First-principles data

1. amorphous HfO2 with 6.7 OH/nm², reaction [C6H6N]* + HfCp(OMe)3 → OMe* + [C6H6N]Hf(C5H5)(OMe)2 (HfCp(OMe)3 = (cyclopentadienyl)trimethoxohafnium) at a full inhibitor layer of aniline (bound by aniline + OH* → C6H6N* + H2O; 4.2 per nm²), 1.19 nm² supercell, gas pressure 10 Pa: transition-state theory on r²SCAN+rVV10 (remark: not checked against measurements; one patch of a glass that a learned potential made; with estimated vibrations) base-10 logarithm of the per-site net rate in s⁻¹ at 150 °C, assuming no competing reactions -18.7, base-10 logarithm of the per-site net rate in s⁻¹ at 250 °C, assuming no competing reactions -16.4, base-10 logarithm of the per-site net rate in s⁻¹ at 350 °C, assuming no competing reactions -14.9
2. bare Ru(10-10) slab, reaction [C6H6N]* + MoCl5 → Cl* + [C6H6N]MoCl4* at a full inhibitor layer of aniline (bound by aniline → C6H6N* + ½ H2; 3.3 per nm²), 0.92 nm² supercell, gas pressure 10 Pa: transition-state theory on optB88-vdW//r²SCAN+rVV10 (remark: not checked against measurements; each molecule is taken to wait as the bound ion; its electronic state is in doubt; r2SCAN+rVV10's magnetism here may be an artefact; the adsorbed precursor is ionized, so this holds only at about one per cell; with estimated vibrations) Arrhenius activation energy of the reaction from the adsorbed state at 400 °C 0.62 eV, lg(k/s⁻¹) for the reaction starting from the adsorbed state, 400 °C 6.3, log10(r_fwd / s⁻¹) per site at 400 °C, reverse reaction neglected 4.1
3. TiN (100), bare, MoCl5 adsorbed on a full inhibitor layer of octylphosphonic acid (bound by OctPO3H2 → PC8H18O3* + ½ H2; 5.0 per nm²), less one molecule per cell,, 1.78 nm² supercell, gas pressure 10 Pa: transition-state theory on r²SCAN+rVV10 (remark: not checked against measurements; each molecule is taken to wait as the bound ion; the adsorbed precursor is ionized, so this holds only at about one per cell; with estimated vibrations) log10 θ_mol,eq (fractional, non-reactive) at 400 °C -2.1
4. amorphous TiO2 with 4.1 OH/nm², TiCl4 adsorbed on a full inhibitor layer of (dimethylamino)trimethylsilane (bound by SiMe3(NMe2) + H* → SiC3H9* + C2H7N; 3.4 per nm²), supercell area of 1.46 nm²: transition-state theory on optB88-vdW//r²SCAN+rVV10 (remark: not checked against measurements; one patch of a glass that a learned potential made; with estimated vibrations) Arrhenius activation energy of molecular desorption at 250 °C 0.94 eV, log10[k_des,mol (s⁻¹)] at 150 °C 7.1, log10[k_des,mol (s⁻¹)] at 250 °C 9.3, log10[k_des,mol (s⁻¹)] at 350 °C 10.7
5. amorphous SiO2 with 4.1 OH per nm², reaction AlHMe2 → AlC2H6* + H* (AlHMe2 = hydridodimethylaluminium), 1.45 nm² cell: HSE06-D3(BJ)//r²SCAN+rVV10 (remark: r2SCAN+rVV10 missed its lab check on barriers; one patch of a glass that a learned potential made; the slab has a lower form) activation barrier from the adsorbed state 1.17 eV, energy of the transition state with respect to the separated reactants -0.20 eV
6. 0.50 ML O/W(110) in the (2×1) phase (3-fold hollow sites), reaction MoO2Cl2 → MoOCl2* + O* at a full inhibitor layer of aniline (bound by aniline → C6H6N* + ½ H2; 3.5 per nm²), 1.70 nm² supercell, gas pressure 10 Pa: transition-state theory on optB88-vdW//r²SCAN+rVV10 (remark: not checked against measurements; from a constrained structure, not a true saddle; the top may be a constrained point on the way into the layer; with estimated vibrations) Arrhenius activation energy of the reaction from the adsorbed state at 400 °C 0.97 eV, lg(k/s⁻¹) for the reaction starting from the adsorbed state, 400 °C 4.5, log10 of the reverse rate constant in s⁻¹ at 400 °C 6.7, log10(r_fwd / s⁻¹) per site at 400 °C, reverse reaction neglected -5.4
7. bare Cu(111) slab, reaction Ru(tmm)(CO)3 → Ru(tmm)(CO)2* + CO* (Ru(tmm)(CO)3 = tricarbonyl(trimethylenemethane)ruthenium) at a full inhibitor layer of p-toluidine (bound by toluidine → C7H8N* + ½ H2; 4.0 per nm²), less one molecule per cell,, supercell area of 1.48 nm²: r²SCAN+rVV10 (remark: the inhibitors move aside, over an unknown barrier) reacting Ru-C distance at the transition state 2.41 Å, reacting C-Cu distance at the transition state 1.88 Å
8. bare Pt(111) slab, MoO2Cl2 adsorbed on a full inhibitor layer of acetic acid (bound by AcOH → C2H3O2* + ½ H2; 7.2 per nm²), less one molecule per cell,, 1.67 nm² supercell, gas pressure 10 Pa: transition-state theory on r²SCAN+rVV10 (remark: not checked against measurements; with estimated vibrations) log10 θ_mol,eq (fractional, non-reactive) at 400 °C -7.7
9. 4H-SiC(0001) slab with every top-layer silicon atom terminated by one hydrogen atom, reaction Si-H* + MoCl5 → Si-Cl* + MoHCl4, supercell area of 0.98 nm²: optB88-vdW//r²SCAN+rVV10 (remark: r2SCAN+rVV10 missed its lab check on barriers; on the hexagonally stacked one of this polytype's two terraces) activation barrier from the adsorbed state 1.43 eV, energy of the transition state with respect to the separated reactants 0.94 eV
10. amorphous MoO3 with 4.1 OH/nm² (model of the native oxide on Mo), reaction C4H12NSi* + H2O → C4H13NOSi + H* at a full inhibitor layer of bis(dimethylamino)dimethylsilane (bound by SiMe2(NMe2)2 + H* → SiC4H12N* + C2H7N; 2.0 per nm²), supercell area of 1.46 nm²: HSE06-D3(BJ)//r²SCAN+rVV10 (remark: r2SCAN+rVV10 missed its lab check on layers' densities and losses; from a constrained structure, not a true saddle; one patch of a glass that a learned potential made) activation barrier from the adsorbed state 0.75 eV, energy of the transition state with respect to the separated reactants -0.07 eV
11. hydroxylated monoclinic ZrO2(-111), with 4.5 bridging OH per nm², carrying the product of O-H* + Ru(dmpd)2 → O-Ru(dmpd)* + Hdmpd, reaction Ru(dmpd)* + H2 → RuH(dmpd)* + H* (with that H on an atom that held the fragment), supercell area of 1.33 nm²: r²SCAN+rVV10 (remark: the precursor's own reaction is doubtful) r(H–O) for the bond formed, product structure 0.97 Å, r(Ru–H) for the bond formed, product structure 1.66 Å
12. β-Si3N4(0001) with a mixed termination of Si-H at 6.0 nm⁻² and NH at 6.0 nm⁻², reaction N-H* + Ru(EtCp)2 → N-Ru(EtCp)* + EtCpH (Ru(EtCp)2 = bis(ethylcyclopentadienyl)ruthenium), 1.50 nm² supercell, gas pressure 10 Pa: transition-state theory on ωB97M-V//r²SCAN+rVV10 (remark: r2SCAN+rVV10 missed its lab check on sticking probabilities; other bonds change too; with estimated vibrations) base-10 logarithm of the per-site net rate in s⁻¹ at 150 °C, assuming no competing reactions -32.4, base-10 logarithm of the per-site net rate in s⁻¹ at 250 °C, assuming no competing reactions -26.4, base-10 logarithm of the per-site net rate in s⁻¹ at 350 °C, assuming no competing reactions -22.3, base-10 logarithm of the per-site net rate in s⁻¹ at 450 °C, assuming no competing reactions -19.3
13. β-Mo2N-type W2N(001), tetragonal, bare, Mo(CO)6 adsorbed, supercell area of 1.46 nm²: r²SCAN+rVV10 (remark: a lower, reacted state exists; its electronic state is in doubt; the slab has a lower form) nearest-neighbor distance from the molecule's C to surface W 1.99 Å, nearest-neighbor distance from the molecule's O to surface W 2.08 Å, maximum relative elongation of the molecule's Mo–C bonds on adsorption 15 %, q_Bader of the adsorbed molecule -2.58 e
14. Si(100)-(2×1), with one H on each dimer atom, H2 adsorbed on a full inhibitor layer of butylphosphonic acid (bound by BuPO3H2 + H* → PC4H10O3* + H2; 5.1 per nm²), 1.18 nm² cell: ωB97M-V//r²SCAN+rVV10 (remark: r2SCAN+rVV10 missed its lab check on layers' densities and losses) ΔE_ads for the molecularly adsorbed state (negative = stable) -0.07 eV
15. W native oxide, modeled as a-WO3 with 4.1 OH/nm², reaction C5H13O3Si* + H* → C5H14O3Si at a full inhibitor layer of trimethoxy(propyl)silane (bound by Si(nPr)(OMe)3 + H* → SiC5H13O2* + CH4O; 2.0 per nm²), supercell area of 1.46 nm²: transition-state theory on HSE06-D3(BJ)//r²SCAN+rVV10 (remark: r2SCAN+rVV10 missed its lab check on layers' densities and losses; one patch of a glass that a learned potential made; other bonds change too; the reference surface relaxed to a lower form) base-10 logarithm of the per-site net rate in s⁻¹ at 150 °C, assuming no competing reactions -8.5, base-10 logarithm of the per-site net rate in s⁻¹ at 250 °C, assuming no competing reactions -4.5, base-10 logarithm of the per-site net rate in s⁻¹ at 350 °C, assuming no competing reactions -1.7, base-10 logarithm of the per-site net rate in s⁻¹ at 450 °C, assuming no competing reactions 0.3
16. Mo(110), with half a layer of O in threefold hollows (2×1), reaction Hf(NMe2)4 → C8H23HfN4* + H* (by C-H scission, on the surface's metal atoms; Hf(NMe2)4 = tetrakis(dimethylamido)hafnium) at a full inhibitor layer of aniline (bound by aniline → C6H6N* + ½ H2; 3.9 per nm²), 1.82 nm² cell: optB88-vdW//r²SCAN+rVV10 (remark: not checked against measurements; a product has no bond to the surface, and might desorb; the inhibitors move aside, over an unknown barrier) final-state energy with products adsorbed, relative to reactants at infinite separation 0.09 eV